Computed values

Q: What does r²SCAN+D3 give for Sc(NH₂)₃ [#2]?
A: The theoretical density is 1.61 g/cc and the signed distance to the hull of all other phases (positive above) is 58 meV atom⁻¹.

Task: estimate the r2SCAN result for Rb2SrGeO4 [Pc].
Answer: theoretical density 3.97 g/cc and energy of cohesion 4.47 eV/atom

Q: What does r2SCAN give for Pd₂InAl [#123]?
A: The theoretical density is 9.30 g/cc, the signed distance to the hull of all other phases (positive above) is 14 meV atom⁻¹, the energy of cohesion is 4.28 eV/atom and the D(EF) is 0.31 per eV per atom.

Q: What does r2SCAN give for YNiSi2 [Cmcm]?
A: The theoretical density is 5.24 g/cc, the signed distance to the hull of all other phases (positive above) is -30 meV atom⁻¹, the energy of cohesion is 5.40 eV/atom and the D(EF) is 0.34 per eV per atom.

Q: What does r2SCAN give for Cs₂ZrSCl₄ [#99]?
A: The theoretical density is 3.13 g/cc, the signed distance to the hull of all other phases (positive above) is 12 meV atom⁻¹ and the energy of cohesion is 4.10 eV/atom.

Task: estimate the r2SCAN result for PaRh₃Be [#221].
Answer: theoretical density 12.11 g/cc, energy of cohesion 6.06 eV/atom and D(EF) 0.168 per eV per atom

Q: What does r2SCAN give for VSiAs [#107]?
A: The theoretical density is 6.29 g/cc, the signed distance to the hull of all other phases (positive above) is 217 meV atom⁻¹, the energy of cohesion is 4.33 eV/atom and the D(EF) is 0.32 per eV per atom.

Task: estimate the r2SCAN result for MgAl₂ [#139].
Answer: theoretical density 2.42 g/cc, signed distance to the hull of all other phases (positive above) 40 meV atom⁻¹, energy of cohesion 2.94 eV/atom and D(EF) 0.39 per eV per atom

Task: estimate the r²SCAN+rVV10 result for NaPbP [#186].
Answer: theoretical density 5.45 g/cc, signed distance to the hull of all other phases (positive above) 27 meV atom⁻¹ and energy of cohesion 2.91 eV/atom

Task: estimate the r²SCAN+rVV10 result for Cs₂NaSbSe₄ [#121].
Answer: theoretical density 4.38 g/cc, signed distance to the hull of all other phases (positive above) 12 meV atom⁻¹ and energy of cohesion 3.04 eV/atom

Q: What does r²SCAN+D4 give for ZnTe₄Cl₄ [#82]?
A: The theoretical density is 4.07 g/cc and the signed distance to the hull of all other phases (positive above) is 45 meV atom⁻¹.

Task: estimate the r²SCAN+rVV10 result for PdAsSe [P213].
Answer: theoretical density 7.56 g/cc, signed distance to the hull of all other phases (positive above) -55 meV atom⁻¹, energy of cohesion 3.80 eV/atom and D(EF) 0.51 per eV per atom
Experiment gives PdAsSe (kalungaite, Pa-3) a density of 7.59 g/cm³ (calculated from X-ray cell, natural mineral).

Task: estimate the r2SCAN result for LaRhSiH [#129].
Answer: theoretical density 6.66 g/cc, signed distance to the hull of all other phases (positive above) -21 meV atom⁻¹, energy of cohesion 5.10 eV/atom and D(EF) 0.42 per eV per atom

Task: estimate the r²SCAN+rVV10 result for Ca₂PCl [#166].
Answer: theoretical density 2.43 g/cc, signed distance to the hull of all other phases (positive above) 17 meV atom⁻¹ and energy of cohesion 4.28 eV/atom

Task: estimate the rev-vdW-DF2 result for MoTe₄I [#2].
Answer: theoretical density 6.28 g/cc and signed distance to the hull of all other phases (positive above) -22 meV atom⁻¹

Q: What does r2SCAN give for RbCaLu(CN₂)F₄ [#62]?
A: The theoretical density is 4.01 g/cc, the signed distance to the hull of all other phases (positive above) is 55 meV atom⁻¹ and the energy of cohesion is 5.53 eV/atom.

Task: estimate the r²SCAN+U+rVV10 result for SrMnBr₆ [#148].
Answer: theoretical density 4.32 g/cc and signed distance to the hull of all other phases (positive above) 162 meV atom⁻¹

Task: estimate the r²SCAN+rVV10 result for CaNH [#160].
Answer: theoretical density 2.74 g/cc, signed distance to the hull of all other phases (positive above) 35 meV atom⁻¹ and energy of cohesion 4.06 eV/atom

Task: estimate the r2SCAN result for NaHgPb [#187].
Answer: theoretical density 8.67 g/cc, energy of cohesion 1.65 eV/atom and D(EF) 0.377 per eV per atom

Q: What does r2SCAN give for RuP₆S₂ [#12]?
A: The theoretical density is 3.60 g/cc, the signed distance to the hull of all other phases (positive above) is 86 meV atom⁻¹ and the energy of cohesion is 3.91 eV/atom.

Task: estimate the optB86b-vdW result for SnNbS₂ [#194].
Answer: theoretical density 5.48 g/cc, signed distance to the hull of all other phases (positive above) -31 meV atom⁻¹ and D(EF) 0.29 per eV per atom
Measurements on it find a density of 5.51 g/cm³ (X-ray density, X-ray powder diffraction).

Task: estimate the r2SCAN result for Mg3GaN [Pm-3m].
Answer: theoretical density 3.37 g/cc, signed distance to the hull of all other phases (positive above) 91 meV atom⁻¹, energy of cohesion 3.00 eV/atom and D(EF) 0.27 per eV per atom

Q: What does r2SCAN give for Ba₉HfSn₈O₂₇ [#148]?
A: The theoretical density is 7.29 g/cc, the signed distance to the hull of all other phases (positive above) is -1 meV atom⁻¹ and the energy of cohesion is 5.43 eV/atom.

Task: estimate the r²SCAN+rVV10 result for LiAlCl₄ [#7].
Answer: theoretical density 1.96 g/cc, signed distance to the hull of all other phases (positive above) -6 meV atom⁻¹ and energy of cohesion 3.72 eV/atom

Task: estimate the r2SCAN result for Cu₂Au [#62].
Answer: theoretical density 13.21 g/cc, signed distance to the hull of all other phases (positive above) 8 meV atom⁻¹, energy of cohesion 3.78 eV/atom and D(EF) 0.30 per eV per atom

Q: What does r2SCAN give for Sc₂Zr₄TiIr₃ [#127]?
A: The theoretical density is 8.79 g/cc, the energy of cohesion is 6.35 eV/atom and the D(EF) is 0.769 per eV per atom.

Task: estimate the r²SCAN+rVV10 result for NaAgTe [P63mc].
Answer: theoretical density 5.86 g/cc, signed distance to the hull of all other phases (positive above) 15 meV atom⁻¹ and energy of cohesion 2.89 eV/atom

Q: What does r²SCAN+rVV10 give for ScGaOBr2 [Cmcm]?
A: The theoretical density is 4.05 g/cc, the signed distance to the hull of all other phases (positive above) is 172 meV atom⁻¹ and the energy of cohesion is 4.54 eV/atom.

Task: estimate the r2SCAN result for Ca₃In₂N₄ [#12].
Answer: theoretical density 4.88 g/cc and energy of cohesion 4.01 eV/atom

Task: estimate the r2SCAN result for TcAgP4 [C2/m].
Answer: theoretical density 5.32 g/cc, signed distance to the hull of all other phases (positive above) 159 meV atom⁻¹ and energy of cohesion 4.03 eV/atom

Q: What does r²SCAN+rVV10 give for Li2CeP2 [P-3m1]?
A: The theoretical density is 3.64 g/cc, the signed distance to the hull of all other phases (positive above) is 14 meV atom⁻¹ and the energy of cohesion is 4.06 eV/atom.
In experiments on it, the density is 3.45 g/cm³ (hexagonal, X-ray density, X-ray diffraction).

Task: estimate the r²SCAN+rVV10 result for BaSr₂Ge₂N₂ [#11].
Answer: theoretical density 4.94 g/cc, signed distance to the hull of all other phases (positive above) 31 meV atom⁻¹, energy of cohesion 4.22 eV/atom and D(EF) 0.17 per eV per atom